Calculated properties

We ran r2SCAN on the sulfur-vacancy pair (SAs–VGa) in GaAs (total magnetic moment 2 μB for q = 0 and 1 μB for q = -1) (remark: the spin is unsure; depends on the cell's size; such energies were too low in their lab check) and found that its vertical emission energy if radiative (electron capture at charge 0) is 0.84 eV and its vertical photoionization energy (hole release from charge 0) is 0.11 eV.
We ran HSE06 on interstitial F in bixbyite In2O3 (Ia-3) (net spin 2 μB at charge +1 and 1 μB at charge 0) (remark: the same atoms are lower as another defect; such energies were too low in their lab check) and found that its vertical emission energy if radiative (electron capture at charge +1) is 1.37 eV.
We ran DD-r2SCAN on substitutional palladium on the titanium site (PdTi) in rutile TiO2 (total magnetic moment 2 μB for q = +2 and 1 μB for q = +1) (remark: the same atoms are lower as another defect; depends on the cell's size; such values missed their lab check) and found that its vertical emission energy if radiative (electron capture at charge +2) is 2.03 eV.
When substitutional cobalt on the aluminum site (CoAl) in rhombohedral LaAlO3 (overall spin moment 2 μB when the defect charge is 0, 3 μB when it is -1, metastable arrangement when it is 0) is calculated with r2SCAN (remark: a lower electronic state was found; such energies were too low in their lab check), the vertical emission energy if radiative (electron capture at charge 0) is 1.55 eV, the vertical photoionization energy (electron release from charge -1) is 3.63 eV, the vertical emission energy if radiative (hole capture at charge -1) is 0.76 eV and the vertical photoionization energy (hole release from charge 0) is 2.84 eV.
When the vacancy-hydrogen pair (Va_{O}–H_{i}) in baddeleyite-type HfO2 (O site with 3 Hf ligands, mean bond length 2.08 Å, net spin moment 1 μB when the charge is +2 and 0 μB when it is +1, metastable geometry at charge +1) is calculated with HSE06 (remark: one charge is never the lowest (negative U); the pair isn't bound at some charges; such energies were too low in their lab check), the vertical emission energy if radiative (electron capture at charge +2) is 0.73 eV and the vertical photoionization energy (electron release from charge +1) is 2.81 eV.
We ran r2SCAN on substitutional germanium on the aluminum site (GeAl) in corundum (Al2O3) (total magnetic moment 1 μB for q = 0 and 0 μB for q = -1) (remark: one charge is never the lowest (negative U); such energies were too low in their lab check) and found that its vertical emission energy if radiative (electron capture at charge 0) is 0.92 eV, its vertical photoionization energy (electron release from charge -1) is 4.22 eV, its vertical emission energy if radiative (hole capture at charge -1) is 2.93 eV and its vertical photoionization energy (hole release from charge 0) is 6.23 eV.
When substitutional chlorine on the sulfur site (ClS) in molybdenite (MoS2) (#194) (total magnetic moment 0 μB for q = +1 and 1 μB for q = 0) is calculated with HISS (remark: such values missed their lab check), the vertical emission energy if radiative (electron capture at charge +1) is 0.44 eV, the vertical photoionization energy (electron release from charge 0) is 0.89 eV, the vertical emission energy if radiative (hole capture at charge 0) is 0.43 eV and the vertical photoionization energy (hole release from charge +1) is 0.89 eV.
We ran DD-r2SCAN on F on O's site next to a vacancy of Ga in beta-Ga2O3 (C2/m) (on the Ga site with 4 O neighbours at a mean 1.84 Å and the O site with 3 Ga neighbours at a mean 1.91 Å, net spin 1 μB at charge -1 and 0 μB at charge -2, in a metastable form at charge -2) (remark: such values missed their lab check) and found that its vertical emission energy if radiative (electron capture at charge -1) is 1.08 eV and its vertical photoionization energy (electron release from charge -2) is 3.80 eV.